{"compound": "Ga2CuV", "space_group": "#123", "system": "Pd_Cu defect, 1 of 8 replaced", "method": "PET-OMAD-S (machine-learned potential)", "ΔE_sub [eV]": -0.57}
{"compound": "YAgAl", "space_group": "P31m", "system": "Ni substituting for Ag (next to 6 Al and 3 Y), 1 in 9", "method": "optPBE-vdW", "remark": "doubtful: it includes the strain energy of another functional's geometry", "ΔE_sub [eV]": -0.79}